Formula & Space group & Case & Theory & Lowest optical phonon at the zone centre (negative if imaginary) [cm⁻¹] \\
\hline
Sr4N2HI & No. 166 & - & PET-OMat-S (machine-learned potential) & 43.50 \\
orthorhombic NiGe & No. 62 & (010) plane strained biaxially by +0.8% & MACE-MPA-0 (machine-learned potential) & 98.12 \\